DFT results

Compound	Symmetry	Functional	Remark	Excess enthalpy over a mechanical mixture of P-3m1 ZrSnS2Se2 and P-3m1 TaSnS2Se2 [meV atom⁻¹]
monoclinic ZrTaSn2S4Se4	C2/m	HSE	doubtful: it includes the strain energy of another functional's geometry	4.286